Computed values

Calculations on Ga32In4N36 containing carbon as an impurity with HSE06 level and multiphonon plus radiative capture, with detailed balance yield a DLTS peak temperature Tm of 359 K.
Calculations on Al16Ga14In6N36 containing mercury as an impurity with VASP (HSE06 on PBE+U geometries) yield a DLTS peak temperature Tm of 503 K, an emitted photon energy hν of 2.01 eV and a radiative electron capture coefficient of 0.188 10⁻¹³ cm³/s.
With HSE06 level and multiphonon plus radiative capture, with detailed balance, we obtain for Ba in Al12Ga24N36 a DLTS peak temperature Tm of 720 K.